Computed values

formula  symmetry  system  method  density of electronic states g(E) within roughly 0.2 eV on either side of the Fermi level [states/eV per atom]  E(ε) − E(0) [meV atom⁻¹]  mean in-plane stress (negative in compression) [GPa]
Ti2CO  No. 166  (11-20) in-plane biaxial strain of +1%  PBEsol  0.421  2.834  4.690